Computed values

Q: What does r²SCAN+rVV10 give for a single Sn adatom on bare CoSi2(111), ending in a Si-Co-Si trilayer?
A: The nearest-neighbour distance to Co at the saddle point for the most facile hop is 2.61 Å, the adatom height at the transition state of the easiest hop, relative to the clean surface's outermost atom is 1.89 Å, the net atomic charge from Bader analysis at the saddle of the easiest hop is 0.51 e and the size of the adatom's Hirshfeld spin moment at the activated state of the easiest hop is 0.00 μB.

Task: estimate the r²SCAN on HSE06 geometries result for a nearest-neighbor Bi_Ge–S_Ge pair in diamond-cubic germanium (at the measured lattice, charge 0, spin 1/2, about Cs symmetry, nucleus: Ge with 4 Ge at 2.44 to 2.45 Å, 2.44 Å from the atom with the most spin, mean of 2 alike) (remark: this charge is never the stable one; sensitive to the k-mesh).
Answer: net unpaired spin inside the atomic Voronoi polyhedron 0.059 electrons